Calculated properties

Task: estimate the a calculation of effective masses (r2SCAN on HSE06's structure, without spin-orbit coupling) result for Be3MgS4 (space group P3m1).
Answer: distance from the electrons' edge to the other spin's 0.00 eV, electrons' distance to the next band at their edge 1.74 eV, holes' least distance to the next band, among the states near their edge 0.00 eV, hole mass in the lightest direction 1.09 mₑ, distance from the holes' edge to the other spin's 0.00 eV and holes' distance to the next band at their edge 0.00 eV

Q: What does DFT (r2SCAN) give for CuLuO2 (space group R-3m)?
A: The distance from the electrons' edge to the other spin's is 0.00 eV, the electrons' distance to the next band at their edge is 3.07 eV, the holes' least distance to the next band, among the states near their edge is 0.29 eV, the hole mass in the lightest direction is 2.01 mₑ, the hole mass in the heaviest direction is 7.20 mₑ and the distance from the holes' edge to the other spin's is 0.00 eV.

Q: What does a calculation of effective masses (r2SCAN on HSE06's structure, without spin-orbit coupling) give for 3R-copper(I) thiocyanate?
A: The distance from the electrons' edge to the other spin's is 0.00 eV, the electrons' distance to the next band at their edge is 0.79 eV, the holes' least distance to the next band, among the states near their edge is 0.00 eV, the hole mass in the lightest direction is 0.92 mₑ, the hole mass in the heaviest direction is 1.01 mₑ and the distance from the holes' edge to the other spin's is 0.00 eV.

Task: estimate the a calculation of effective masses (r2SCAN on HSE06's structure, without spin-orbit coupling) result for BeSiN2 (space group P212121).
Answer: distance from the electrons' edge to the other spin's 0.00 eV, electrons' distance to the next band at their edge 0.55 eV, holes' least distance to the next band, among the states near their edge 0.07 eV, hole mass in the lightest direction 1.86 mₑ, hole mass in the heaviest direction 2.60 mₑ and distance from the holes' edge to the other spin's 0.00 eV

In the lab, HgTe (F-43m) shows a hole mass of 0.5 m_e.
Task: estimate the DFT (r2SCAN) result for cinnabar mercury telluride.
Answer: distance from the electrons' edge to the other spin's 0.00 eV, electrons' distance to the next band at their edge 1.80 eV, holes' least distance to the next band, among the states near their edge 0.11 eV, hole mass in the lightest direction 0.70 mₑ, hole mass in the heaviest direction 1.49 mₑ and distance from the holes' edge to the other spin's 0.00 eV

Task: estimate the a calculation of effective masses (r2SCAN on HSE06's structure, without spin-orbit coupling) result for B4Cd3O9 (space group Cmm2).
Answer: distance from the electrons' edge to the other spin's 0.00 eV, electrons' distance to the next band at their edge 1.67 eV, holes' least distance to the next band, among the states near their edge 0.00 eV, hole mass in the lightest direction 2.44 mₑ, hole mass in the heaviest direction 26.06 mₑ and distance from the holes' edge to the other spin's 0.00 eV

Task: estimate the a calculation of effective masses (r2SCAN on HSE06's structure, without spin-orbit coupling) result for eulytine (bismuth orthosilicate).
Answer: distance from the electrons' edge to the other spin's 0.00 eV, electrons' distance to the next band at their edge 0.18 eV, holes' least distance to the next band, among the states near their edge 0.00 eV, hole mass in the lightest direction 1.87 mₑ, hole mass in the heaviest direction 1.87 mₑ and distance from the holes' edge to the other spin's 0.00 eV

Q: What does a calculation of effective masses (r2SCAN on HSE06's structure, without spin-orbit coupling) give for BaLaO4Sc (space group Pnma)?
A: The distance from the electrons' edge to the other spin's is 0.00 eV, the electrons' distance to the next band at their edge is 0.46 eV, the holes' least distance to the next band, among the states near their edge is 0.00 eV, the hole mass in the lightest direction is 1.55 mₑ, the hole mass in the heaviest direction is 6.57 mₑ and the distance from the holes' edge to the other spin's is 0.00 eV.

Task: estimate the a calculation of effective masses (r2SCAN on HSE06's structure, without spin-orbit coupling) result for CaO4Sb2 (space group P42/mbc).
Answer: distance from the electrons' edge to the other spin's 0.00 eV, electrons' distance to the next band at their edge 0.40 eV, holes' least distance to the next band, among the states near their edge 0.00 eV, hole mass in the lightest direction 1.35 mₑ, hole mass in the heaviest direction 2.01 mₑ and distance from the holes' edge to the other spin's 0.00 eV

Task: estimate the a calculation of effective masses (r2SCAN on HSE06's structure, without spin-orbit coupling) result for scandium carbodiimide (space group R-3c).
Answer: distance from the electrons' edge to the other spin's 0.00 eV, electrons' distance to the next band at their edge 0.19 eV, holes' least distance to the next band, among the states near their edge 0.00 eV, hole mass in the lightest direction 1.33 mₑ, hole mass in the heaviest direction 4.45 mₑ and distance from the holes' edge to the other spin's 0.00 eV

Task: estimate the DFT (r2SCAN) result for Cu2DyLuO4 (space group R-3m).
Answer: distance from the electrons' edge to the other spin's 0.00 eV, electrons' distance to the next band at their edge 1.52 eV, holes' least distance to the next band, among the states near their edge 0.00 eV, hole mass in the lightest direction 2.21 mₑ, hole mass in the heaviest direction 9.14 mₑ and distance from the holes' edge to the other spin's 0.00 eV

Task: estimate the a calculation of effective masses (r2SCAN on HSE06's structure, without spin-orbit coupling) result for boron nitride (space group P63/mmc).
Answer: distance from the electrons' edge to the other spin's 0.00 eV, electrons' distance to the next band at their edge 3.81 eV, holes' least distance to the next band, among the states near their edge 0.00 eV, hole mass in the lightest direction 0.79 mₑ, hole mass in the heaviest direction 24.87 mₑ and distance from the holes' edge to the other spin's 0.00 eV